Computed values

| compound | symmetry | theory | cell volume per atom [Å³ per atom] |
|---|---|---|---|
| InScF₆ | R3̄, #148 | r2SCAN+U | 15.2 |
| K₂As | R3̄m, #166 | r2SCAN+rVV10 | 32.9 |
| CsAlTiO4 | F-43m | r2SCAN meta-GGA | 19.7 |
| antifluorite copper(I) telluride | - | rev-vdW-DF2 | 19.3 |